Simulation summary

We ran HSE06@PBE on cotunnite-type CaH2 in Pnma (-0.8% biaxial strain in the (010) plane) and found that its calculated band gap is 4.16 eV.